Simulation summary

1. non-crystalline SiO2 with 4.1 surface OH groups per square nanometer, reaction O-[C6H12BO2]* + MoCl5 → O-MoCl4* + [C6H12BO2]Cl at a full inhibitor layer of pinacolborane (bound by HBpin + H* → BC6H12O2* + H2; 2.8 per nm²), less one molecule per cell,, 1.45 nm² supercell, gas pressure 10 Pa: transition-state theory on r2SCAN+rVV10 (remark: not checked against measurements; one patch of a glass that a learned potential made; the slab has a lower form; with estimated vibrations) log10 of the net rate per site in s⁻¹, ignoring competing reactions (250 °C) -11.8, log10 of the net rate per site in s⁻¹, ignoring competing reactions (400 °C) -9.4, log10 of the net rate per site in s⁻¹, ignoring competing reactions (550 °C) -7.7